Computed values

TaTi2S5Se (P3m1); rVV10; elastic constant C33: 47.38 GPa; elastic constant C44: 7.80 GPa; Poisson's ratio (Hill average): 0.289